{"formula": "Sb₄O₅", "sg": "Imm2, No. 44", "case": "gap: HSE06, wavelength: 589, thickness: 500", "xc": "r2SCAN with spin-orbit coupling, by independent particles and with the shift to HSE06's gap, at long wavelengths", "zero-frequency IPA refractive index n(0) including spin–orbit interaction": 2.16, "long-wavelength birefringence in the independent-particle approximation with spin-orbit coupling": 0.003}